Simulation summary

According to hybrid DFT (HSE06), a (11-20)-oriented SnTi4C2Se surface [P-6m2, No. 187] (thickness t = 4.8 Å) has a calculated energy gap of 0.00 eV.